r²SCAN gives orthorhombic Hf3NiIr2ZnAl2 in Amm2 a states at the Fermi level per eV per atom of its element (Hf 5d) of 0.64, a states at the Fermi level per eV per atom of its element (Ni 3d) of 0.43, a states at the Fermi level per eV per atom of its element (Ir 5d) of 0.41, a states at the Fermi level per eV per atom of its element (Zn 3d) of 0.011 and a states at the Fermi level per eV per atom of its element (Al 3p) of 0.43.

r²SCAN predicts that CsCl-type YRh has a states at the Fermi level per eV per atom of its element (Y 4d) of 0.31 and a states at the Fermi level per eV per atom of its element (Rh 4d) of 0.42.

r²SCAN gives monoclinic Pd4Sn3Si in Pm a states at the Fermi level per eV per atom of its element (Pd 4d) of 0.14, a states at the Fermi level per eV per atom of its element (Sn 5s) of 0.073, a states at the Fermi level per eV per atom of its element (Sn 5p) of 0.27 and a states at the Fermi level per eV per atom of its element (Si 3p) of 0.27.

r²SCAN gives tetragonal YZrGa4 in I-4m2 a states at the Fermi level per eV per atom of its element (Y 4d) of 0.44, a states at the Fermi level per eV per atom of its element (Zr 4d) of 0.58, a states at the Fermi level per eV per atom of its element (Ga 4s) of 0.004 and a states at the Fermi level per eV per atom of its element (Ga 4p) of 0.095.

r²SCAN predicts that tetragonal YAu2Zn6 in P4/mmm has a states at the Fermi level per eV per atom of its element (Y 4d) of 0.78, a states at the Fermi level per eV per atom of its element (Au 5d) of 0.074 and a states at the Fermi level per eV per atom of its element (Zn 3d) of 0.006.

r²SCAN gives hexagonal Y3PdAl3Ge2 in P-62m a states at the Fermi level per eV per atom of its element (Y 4d) of 0.54, a states at the Fermi level per eV per atom of its element (Pd 4d) of 0.27, a states at the Fermi level per eV per atom of its element (Al 3p) of 0.25, a states at the Fermi level per eV per atom of its element (Ge 4s) of 0.033 and a states at the Fermi level per eV per atom of its element (Ge 4p) of 0.15.

r2SCAN+U gives monoclinic Ca2FeIrO6 in C2/m a states at the Fermi level per eV per atom of its element (Ca 3d) of 0.030, a states at the Fermi level per eV per atom of its element (Fe 3d) of 0.17, a states at the Fermi level per eV per atom of its element (Ir 5d) of 1.32 and a states at the Fermi level per eV per atom of its element (O 2p) of 0.16.

r²SCAN predicts that monoclinic ZrPd5 in C2/m has a states at the Fermi level per eV per atom of its element (Zr 4d) of 0.40 and a states at the Fermi level per eV per atom of its element (Pd 4d) of 0.24.